{"compound": "amorphous InGaZnO4 of low density (5.53 g/cm³)", "system": "H that isn't a hydroxyl's at an O vacancy holding one H (charge 0; with one electron trapped on metals)", "method": "r²SCAN", "remark": "not checked against measurements; a learned potential made the glass; such forms are almost never the stable ones; most sites may ionize in a larger cell; some sites aren't minima in HSE06", "isotropic ¹H hyperfine coupling (mean over 26 sites) [MHz]": 68, "isotropic ¹H hyperfine coupling (lowest of 26 sites) [MHz]": 5.0, "isotropic ¹H hyperfine coupling (highest of 26 sites) [MHz]": 220, "scatter (1σ) of the isotropic ¹H hyperfine coupling (over 26 sites) [MHz]": 61}
{"compound": "a-Ga-Zn-O (cation ratio Ga:Zn = 5:1)", "system": "H that isn't a hydroxyl's at an O vacancy holding one H (charge 0; with one electron trapped on metals)", "method": "r²SCAN", "remark": "not checked against measurements; a learned potential made the glass; such forms are almost never the stable ones; some sites may ionize in a larger cell; some sites aren't minima in HSE06", "isotropic ¹H hyperfine coupling (mean over the 8 sites where it's bonded to 1 Ga and 1 Zn) [MHz]": 106}
{"compound": "non-crystalline In–Ga–Zn oxide with [In]:[Ga]:[Zn] = 3:1:1", "system": "H atom (neighbours Zn at 1.73 Å (which has 3 O), In at 1.98 Å (5 O); nearest O at 2.72 and 2.83 Å) at an O vacancy holding one H (charge 0; as H on metal; the missing O was bonded to 2 In and 2 Zn; nearest metals Zn at 1.9 Å, In at 2.3 Å, In at 2.3 Å, Zn at 2.5 Å and Zn at 3.1 Å)", "method": "r²SCAN", "remark": "not checked against measurements; a learned potential made the glass; it may ionize in a larger cell; this form is never the stable one in HSE06", "isotropic ¹H hyperfine coupling [MHz]": 83.5, "principal ¹H hyperfine value (smallest in size) [MHz]": 79.8, "principal ¹H hyperfine value (middle in size) [MHz]": 81.6, "principal ¹H hyperfine value (largest in size) [MHz]": 89.3}
{"compound": "a-In-Ga-O (cation ratio In:Ga = 1:2)", "system": "H atom (neighbours Ga at 1.58 Å (which has 3 O); nearest O at 2.69 and 2.90 Å) at an O vacancy holding one H (charge 0; as H on metal; the missing O was bonded to 1 In and 2 Ga; nearest metals Ga at 1.7 Å, In at 2.1 Å, Ga at 2.4 Å, In at 3.0 Å and Ga at 3.6 Å)", "method": "LAK on r2SCAN geometries", "remark": "not checked against measurements; a learned potential made the glass; it may ionize in a larger cell; this form is never the stable one in HSE06", "isotropic ¹H hyperfine coupling [MHz]": 71.4, "principal ¹H hyperfine value (smallest in size) [MHz]": 66.7, "principal ¹H hyperfine value (middle in size) [MHz]": 68.9, "principal ¹H hyperfine value (largest in size) [MHz]": 78.8}
{"compound": "non-crystalline In–Ga–Zn oxide with [In]:[Ga]:[Zn] = 1:4:1", "system": "H atom (neighbours Ga at 1.64 Å (which has 3 O), In at 2.20 Å (5 O); nearest O at 2.59 and 2.75 Å) at an O vacancy holding one H (charge 0; as H on metal; the missing O was bonded to 1 In and 2 Ga; nearest metals Ga at 1.7 Å, Ga at 1.9 Å, In at 2.4 Å, Ga at 3.4 Å and Zn at 3.5 Å)", "method": "LAK on r2SCAN geometries", "remark": "not checked against measurements; a learned potential made the glass; it may ionize in a larger cell; this form is never the stable one in HSE06", "isotropic ¹H hyperfine coupling [MHz]": 106, "principal ¹H hyperfine value (smallest in size) [MHz]": 99.0, "principal ¹H hyperfine value (middle in size) [MHz]": 101, "principal ¹H hyperfine value (largest in size) [MHz]": 116}
{"compound": "amorphous In-Ga-Zn oxide (In:Ga:Zn = 4:2:3)", "system": "H atom (neighbours In at 1.89 Å (which has 4 O), In at 1.91 Å (4 O); nearest O at 2.78 and 2.85 Å) at an O vacancy holding one H (charge 0; as H on metal; the missing O was bonded to 3 In; nearest metals In at 2.1 Å, In at 2.2 Å, In at 2.3 Å, Ga at 3.0 Å and Zn at 3.4 Å)", "method": "r²SCAN", "remark": "not checked against measurements; a learned potential made the glass; it may ionize in a larger cell; this form is never the stable one in HSE06", "isotropic ¹H hyperfine coupling [MHz]": 26.9, "principal ¹H hyperfine value (smallest in size) [MHz]": 24.3, "principal ¹H hyperfine value (middle in size) [MHz]": 25.0, "principal ¹H hyperfine value (largest in size) [MHz]": 31.5}
{"compound": "a-In-Zn-O (cation ratio In:Zn = 5:1)", "system": "H atom (neighbours In at 1.89 Å (which has 5 O), In at 1.92 Å (5 O); nearest O at 2.37 and 2.51 Å) at an O vacancy with one H 3.6 Å away (charge 0; as H on metal; the missing O was bonded to 4 In; the metals nearest to the vacant site are In at 2.0 Å, In at 2.2 Å, In at 2.4 Å, In at 2.5 Å and In at 3.5 Å)", "method": "HSE06 on r2SCAN geometries", "remark": "not checked against measurements; a learned potential made the glass; it may ionize in a larger cell; this form is never the stable one in HSE06", "isotropic ¹H hyperfine coupling [MHz]": 14.8, "principal ¹H hyperfine value (smallest in size) [MHz]": 14.0, "principal ¹H hyperfine value (middle in size) [MHz]": 14.2, "principal ¹H hyperfine value (largest in size) [MHz]": 16.2}
{"compound": "non-crystalline In–Ga–Zn oxide with [In]:[Ga]:[Zn] = 1:3:6", "system": "H atom (neighbours Ga at 1.69 Å (which has 3 O), Zn at 1.76 Å (3 O); nearest O at 2.62 and 2.73 Å) at an O vacancy holding one H (charge 0; as H on metal; the missing O was bonded to 1 In, 1 Ga and 2 Zn; nearest metals Ga at 1.9 Å, Zn at 2.0 Å, Zn at 2.3 Å, In at 2.8 Å and Ga at 3.6 Å)", "method": "LAK on r2SCAN geometries", "remark": "not checked against measurements; a learned potential made the glass; it may ionize in a larger cell; this form is never the stable one in HSE06", "isotropic ¹H hyperfine coupling [MHz]": 14.6, "principal ¹H hyperfine value (smallest in size) [MHz]": 12.1, "principal ¹H hyperfine value (middle in size) [MHz]": 12.4, "principal ¹H hyperfine value (largest in size) [MHz]": 19.2}